| Formula | Symmetry | Method | Electrons per atom (filled shells, Ga 4p) | Band centre from the Fermi level (filled shells, Ga 4p) [eV] |
|---|---|---|---|---|
| GaCoZr | P-62m, no. 189 | r²SCAN | 2.6 | -2.45 |